{"formula": "Fe2ScYCGe2", "sg": "Cm, monoclinic", "xc": "DFT (PBEsol)", "DOS within ~0.4 eV of EF [states/eV per atom]": 0.552}
{"formula": "Zn7Pd2Sc3", "sg": "C2/m, monoclinic", "case": "neutral vacant scandium site (15-fold site), 36-atom cell", "xc": "r2SCAN meta-GGA", "DOS within ~0.4 eV of EF [states/eV per atom]": 0.602}